{"compound": "triclinic UTa₂OS₆Cl₆", "space_group": "P1̄", "method": "hybrid DFT (HSE06)", "theoretical energy gap [eV]": 2.9}